Computed values

HSEsol predicts that Ba2 Cu1 Mo1 N1 (P4/mmm) has a theoretical band gap of 0.00 eV.
HSE06 hybrid DFT predicts that Ag1 Ca1 Pd1 Si2 (I4̄m2) has a theoretical band gap of 0.00 eV.